PBEsol+DMFT gives Cr3Sn [Pm-3n] a largest persistent d-electron local moment in the paramagnet of 0.358 μ_B, a largest equal-time local magnetic moment of any d shell of 2.093 μ_B and a QP mass enhancement of 1.447. PBEsol+DMFT gives VRu4Ge3 [I4/mmm] a largest persistent d-electron local moment in the paramagnet of 0.838 μ_B, a largest equal-time local magnetic moment of any d shell of 1.895 μ_B and a QP mass enhancement of 1.649. PBEsol+DMFT predicts that Fe3B [Pnma] (+2% equibiaxial strain in (010), other strain components zero) has a largest persistent d-electron local moment in the paramagnet of 1.422 μ_B, a largest equal-time local magnetic moment of any d shell of 2.184 μ_B and a QP mass enhancement of 2.625. PBEsol+DMFT predicts that Fe3Co3Ni4 [P3m1] has a largest persistent d-electron local moment in the paramagnet of 1.542 μ_B, a largest equal-time local magnetic moment of any d shell of 2.270 μ_B and a QP mass enhancement of 2.451. PBEsol+DMFT gives Ti2VPtN [P4/mmm] (-1.5% equibiaxial strain in (110), other strain components zero) a largest persistent d-electron local moment in the paramagnet of 0.589 μ_B, a largest equal-time local magnetic moment of any d shell of 1.932 μ_B and a QP mass enhancement of 1.489. PBEsol+DMFT predicts that SrNi2O3 [Cmmm] has a largest persistent d-electron local moment in the paramagnet of 1.804 μ_B and a largest equal-time local magnetic moment of any d shell of 1.858 μ_B. PBEsol+DMFT gives W2Co2Ni3 [Cmmm] a largest persistent d-electron local moment in the paramagnet of 0.775 μ_B, a largest equal-time local magnetic moment of any d shell of 1.606 μ_B and a QP mass enhancement of 1.924. PBEsol+DMFT predicts that InCoS2 [R-3m] (lattice parameters set to AuCoS2 values) has a largest persistent d-electron local moment in the paramagnet of 0.033 μ_B, a largest equal-time local magnetic moment of any d shell of 1.290 μ_B and a QP mass enhancement of 1.122. PBEsol+DMFT gives Fe4PtNi [P6/mmm] (-2% biaxial strain in the (0001) plane) a largest persistent d-electron local moment in the paramagnet of 1.525 μ_B, a largest equal-time local magnetic moment of any d shell of 2.232 μ_B and a QP mass enhancement of 3.414. PBEsol+DMFT predicts that CrMnPt6 [P4/mmm] (+2% equibiaxial strain in (110), other strain components zero) has a largest persistent d-electron local moment in the paramagnet of 4.061 μ_B and a largest equal-time local magnetic moment of any d shell of 4.154 μ_B. PBEsol+DMFT gives TiCr2AlC2 [P63/mmc] (shear strain of +2.25% between the [11-20] and [0001] directions) a largest persistent d-electron local moment in the paramagnet of 0.580 μ_B, a largest equal-time local magnetic moment of any d shell of 1.986 μ_B and a QP mass enhancement of 1.552. PBEsol+DMFT gives CoNiP [P4/nmm] (+1.5% biaxial strain parallel to (100)) a largest persistent d-electron local moment in the paramagnet of 0.042 μ_B, a largest equal-time local magnetic moment of any d shell of 1.388 μ_B and a QP mass enhancement of 1.316. PBEsol+DMFT gives CrSCl [Pmmn] (-0.5% biaxial strain parallel to (001)) a largest persistent d-electron local moment in the paramagnet of 3.113 μ_B and a largest equal-time local magnetic moment of any d shell of 3.313 μ_B. PBEsol+DMFT predicts that Ni2AuSn4 [R-3m] (+3.6% equibiaxial strain in (11-20), other strain components zero) has a largest persistent d-electron local moment in the paramagnet of 0.044 μ_B, a largest equal-time local magnetic moment of any d shell of 0.967 μ_B and a QP mass enhancement of 1.146. PBEsol+DMFT gives Ni7Ag2 [P-62m] a largest persistent d-electron local moment in the paramagnet of 0.396 μ_B, a largest equal-time local magnetic moment of any d shell of 1.038 μ_B and a QP mass enhancement of 2.619. PBEsol+DMFT predicts that CdLa2MnO6 [R-3] has a largest persistent d-electron local moment in the paramagnet of 2.968 μ_B and a largest equal-time local magnetic moment of any d shell of 3.170 μ_B.